According to harmonic transition-state theory on optB88-vdW//rev-vdW-DF2, the reaction N2O* → NO* + N* on Ir(111) precovered with 7.8 Cl per nm² (1.03 nm² cell) (remark: the same calculation in rev-vdW-DF2 missed its lab check on clean surfaces' barriers; the search may have missed a lower arrangement of the layer; an earlier saddle may be higher) has a log10 of the forward rate constant in s⁻¹ (200 °C) of 0.5, a log10 of the forward rate constant in s⁻¹ (300 °C) of 2.2, a log10 of the forward rate constant in s⁻¹ (400 °C) of 3.4 and a log10 of the reaction probability per collision from the gas (300 °C, if the layer doesn't block it) of -10.2.
At the harmonic transition-state theory on optB88-vdW//rev-vdW-DF2 level, the reaction MoCp2* + O* → Mo(Cp)* + cyclo[CH(O)CHCHCHCH]* on Mo(111) (remark: the same calculation in rev-vdW-DF2 missed its lab check on barriers; an adsorbate's ring lies on the surface, and has nearly left its metal; only an estimate, as no saddle converged) shows a log10 of the forward rate constant in s⁻¹ (200 °C, per site at unit coverages) of -9.4, a log10 of the forward rate constant in s⁻¹ (300 °C, per site at unit coverages) of -5.6 and a log10 of the forward rate constant in s⁻¹ (400 °C, per site at unit coverages) of -2.8.
At the harmonic transition-state theory on r2SCAN+rVV10//rev-vdW-DF2 level, the reaction Al(iPr-amd)I* → Al(iPr-amd)* + I* on Al-terminated NiAl(100) (iPr-amd: N,N'-diisopropylacetamidinate) (remark: the same calculation in rev-vdW-DF2 missed its lab check on barriers; the barrier may be far too high, as the top wasn't joined to the reactant; no saddle, as the path falls straight to the products) shows a log10 of the forward rate constant in s⁻¹ (200 °C) of 7.9, a log10 of the forward rate constant in s⁻¹ (300 °C) of 8.7, a log10 of the forward rate constant in s⁻¹ (400 °C) of 9.3 and a log10 of the backward rate constant in s⁻¹ (300 °C, per site at unit coverages) of 6.1.
At the harmonic transition-state theory on r2SCAN+rVV10//rev-vdW-DF2 level, the reaction Rh(acac)(cod)* → Rh(cod)* + acac* on Rh(111) precovered with 5.1 O per nm² (1.57 nm² cell, acac: acetylacetonate, cod: 1,5-cyclooctadiene) (remark: the same calculation in rev-vdW-DF2 missed its lab check on clean surfaces' barriers; DFT didn't follow the whole path; the slab's lower magnetic state isn't used; may be too fast, as any rise to the separated fragments isn't counted) shows a log10 of the forward rate constant in s⁻¹ (200 °C) of 10.6, a log10 of the forward rate constant in s⁻¹ (300 °C) of 11.3, a log10 of the forward rate constant in s⁻¹ (400 °C) of 11.8 and a log10 of the reaction probability per collision from the gas (300 °C, if the layer doesn't block it) of 0.0.
At the harmonic transition-state theory on rev-vdW-DF2 level, the reaction HCHO* → CH2* + O* on Ru(0001) precovered with 5.9 CH3 per nm² (1.02 nm² cell) (remark: this method missed its lab check on clean surfaces' barriers) shows a log10 of the forward rate constant in s⁻¹ (200 °C) of 4.9, a log10 of the forward rate constant in s⁻¹ (300 °C) of 6.4, a log10 of the forward rate constant in s⁻¹ (400 °C) of 7.5 and a log10 of the backward rate constant in s⁻¹ (300 °C, per site at unit coverages) of -2.4.